Calculated properties

## beta-Ba(OH)2, hole transport
HSE06 + spin-orbit coupling results
remark: The holes are so heavy that they may hop rather than move in bands, which the calculation assumes
thermopower S with 1e+18 carriers/cm³ at 900 K: 819 uV/K
thermopower S with 1e+19 carriers/cm³ at 900 K: 621 uV/K
thermopower S with 1e+20 carriers/cm³ at 900 K: 423 uV/K
thermopower S with 1e+21 carriers/cm³ at 900 K: 230 uV/K

## rhombohedral SmOF, n-type carriers
r²SCAN + spin-orbit coupling results
thermopower S with 1e+18 carriers/cm³ at 900 K: -745 uV/K
thermopower S with 1e+19 carriers/cm³ at 900 K: -547 uV/K
thermopower S with 1e+20 carriers/cm³ at 900 K: -348 uV/K
thermopower S with 1e+21 carriers/cm³ at 900 K: -151 uV/K

## MgCd4Te5 [R3m], holes
r²SCAN + spin-orbit coupling results
thermopower S with 1e+18 carriers/cm³ at 900 K: 607 uV/K
thermopower S with 1e+19 carriers/cm³ at 900 K: 411 uV/K
thermopower S with 1e+20 carriers/cm³ at 900 K: 226 uV/K
thermopower S with 1e+21 carriers/cm³ at 900 K: 89 uV/K

## NaGe3P3 [Pmc2_1], n-type carriers
HSE06 + spin-orbit coupling results
thermopower S with 1e+18 carriers/cm³ at 900 K: -600 uV/K
thermopower S with 1e+19 carriers/cm³ at 900 K: -407 uV/K
thermopower S with 1e+20 carriers/cm³ at 900 K: -248 uV/K
thermopower S with 1e+21 carriers/cm³ at 900 K: -145 uV/K

## LiErS2 [R-3m], hole transport
r²SCAN + spin-orbit coupling results
thermopower S with 1e+18 carriers/cm³ at 900 K: 719 uV/K
thermopower S with 1e+19 carriers/cm³ at 900 K: 521 uV/K
thermopower S with 1e+20 carriers/cm³ at 900 K: 326 uV/K
thermopower S with 1e+21 carriers/cm³ at 900 K: 155 uV/K

## BiSbTe3 [R3m], n-type carriers
HSE06 + spin-orbit coupling results
thermopower S with 1e+18 carriers/cm³ at 900 K: 13 uV/K
thermopower S with 1e+19 carriers/cm³ at 900 K: -14 uV/K
thermopower S with 1e+20 carriers/cm³ at 900 K: -106 uV/K

## cubic perovskite CsCdCl3, n-type carriers
r²SCAN + spin-orbit coupling results
thermopower S with 1e+18 carriers/cm³ at 900 K: -471 uV/K
thermopower S with 1e+19 carriers/cm³ at 900 K: -277 uV/K
thermopower S with 1e+20 carriers/cm³ at 900 K: -110 uV/K

## OsSi2 [C2/m], n-type carriers
HSE06 + spin-orbit coupling results
thermopower S with 1e+18 carriers/cm³ at 900 K: 58 uV/K
thermopower S with 1e+19 carriers/cm³ at 900 K: 32 uV/K
thermopower S with 1e+20 carriers/cm³ at 900 K: -142 uV/K
thermopower S with 1e+21 carriers/cm³ at 900 K: -91 uV/K

## beta-PbO [Pbcm], hole transport
HSE06 + spin-orbit coupling results
thermopower S with 1e+18 carriers/cm³ at 900 K: 846 uV/K
thermopower S with 1e+19 carriers/cm³ at 900 K: 648 uV/K
thermopower S with 1e+20 carriers/cm³ at 900 K: 449 uV/K
thermopower S with 1e+21 carriers/cm³ at 900 K: 252 uV/K

## AlPO4 [P2_1], n-type carriers
HSE06 + spin-orbit coupling results
thermopower S with 1e+18 carriers/cm³ at 900 K: -562 uV/K
thermopower S with 1e+19 carriers/cm³ at 900 K: -365 uV/K
thermopower S with 1e+20 carriers/cm³ at 900 K: -179 uV/K

## antiperovskite Sm3TlC, n-type carriers
r²SCAN + spin-orbit coupling results
remark: The undoped crystal's own electrons and holes change the coefficient by 10 μV/K or more up to 10²⁰ per cm³ at 300 K, up to 10²¹ at 600 K and up to 10²¹ at 900 K, and the second set's often at heavier doping and lower temperature too. Those values, of which some even have their sign reversed, hang on the overlap, and on giving electrons and holes the same relaxation time. r2SCAN can close a real gap. In the DFT code and without spin-orbit coupling, HSE06 gives these bands no gap
thermopower S with 1e+18 carriers/cm³ at 900 K: 9 uV/K
thermopower S with 1e+19 carriers/cm³ at 900 K: 9 uV/K
thermopower S with 1e+20 carriers/cm³ at 900 K: 1 uV/K
thermopower S with 1e+21 carriers/cm³ at 900 K: -60 uV/K

## RbCaAs [P4/nmm], n-type carriers
HSE06 + spin-orbit coupling results
thermopower S with 1e+18 carriers/cm³ at 900 K: -456 uV/K
thermopower S with 1e+19 carriers/cm³ at 900 K: -263 uV/K
thermopower S with 1e+20 carriers/cm³ at 900 K: -106 uV/K

## ilmenite CdTiO3 [R-3], holes
r²SCAN + spin-orbit coupling results
thermopower S with 1e+18 carriers/cm³ at 900 K: 873 uV/K
thermopower S with 1e+19 carriers/cm³ at 900 K: 674 uV/K
thermopower S with 1e+20 carriers/cm³ at 900 K: 476 uV/K
thermopower S with 1e+21 carriers/cm³ at 900 K: 278 uV/K

## Sb2F7 [P2_1/m], hole transport
HSE06 + spin-orbit coupling results
thermopower S with 1e+18 carriers/cm³ at 900 K: 767 uV/K
thermopower S with 1e+19 carriers/cm³ at 900 K: 569 uV/K
thermopower S with 1e+20 carriers/cm³ at 900 K: 372 uV/K
thermopower S with 1e+21 carriers/cm³ at 900 K: 186 uV/K

## 3R-ZrCl2 [R3m], hole transport
r²SCAN + spin-orbit coupling results
remark: The undoped crystal's own electrons and holes change the coefficient by 10 μV/K or more up to 10¹⁸ per cm³ at 900 K, and the second set's often at heavier doping and lower temperature too. Those values hang on the gap, and on giving electrons and holes the same relaxation time. r2SCAN usually makes a gap too narrow. HSE06 gives these bands a gap of 1.36 eV
thermopower S with 1e+18 carriers/cm³ at 900 K: 392 uV/K
thermopower S with 1e+19 carriers/cm³ at 900 K: 494 uV/K
thermopower S with 1e+20 carriers/cm³ at 900 K: 304 uV/K
thermopower S with 1e+21 carriers/cm³ at 900 K: 119 uV/K

## Ag3AsSe4 [I-42m], n-type carriers
HSE06 + spin-orbit coupling results
thermopower S with 1e+18 carriers/cm³ at 900 K: -269 uV/K
thermopower S with 1e+19 carriers/cm³ at 900 K: -216 uV/K
thermopower S with 1e+20 carriers/cm³ at 900 K: -140 uV/K